{"formula": "Al2 Fe3 Ge1", "sg": "P6₃/mmc", "xc": "r2SCAN meta-GGA", "μ_0M (r2SCAN) [T]": 0.00}
{"formula": "Fe1 Ta1", "sg": "R3̄m", "xc": "r2SCAN meta-GGA", "μ_0M (r2SCAN) [T]": 0.00}
{"formula": "Fe2 Mn3 Si3", "sg": "P6₃/mcm", "xc": "r2SCAN meta-GGA", "μ_0M (r2SCAN) [T]": 1.55, "self-consistent anisotropy field Ba at the r2SCAN level [T]": -0.2, "theoretical limit of the maximum energy product (self-consistent r2SCAN) [kJ/m³]": 0, "hardness parameter κ from self-consistent r2SCAN calculations": 0.00}
{"formula": "Co1 Pd1", "sg": "P4/mmm", "xc": "r2SCAN meta-GGA", "μ_0M (r2SCAN) [T]": 1.07, "self-consistent anisotropy field Ba at the r2SCAN level [T]": 2.3, "theoretical limit of the maximum energy product (self-consistent r2SCAN) [kJ/m³]": 229, "hardness parameter κ from self-consistent r2SCAN calculations": 1.04}
{"formula": "Fe5B6", "sg": "Cmmm", "xc": "r2SCAN meta-GGA", "μ_0M (r2SCAN) [T]": 1.23, "self-consistent anisotropy field Ba at the r2SCAN level [T]": 0.9, "theoretical limit of the maximum energy product (self-consistent r2SCAN) [kJ/m³]": 301, "hardness parameter κ from self-consistent r2SCAN calculations": 0.62}
{"formula": "Fe2MnGa", "sg": "Immm", "xc": "r2SCAN meta-GGA", "μ_0M (r2SCAN) [T]": 1.92, "self-consistent anisotropy field Ba at the r2SCAN level [T]": 0.2, "theoretical limit of the maximum energy product (self-consistent r2SCAN) [kJ/m³]": 315, "hardness parameter κ from self-consistent r2SCAN calculations": 0.25}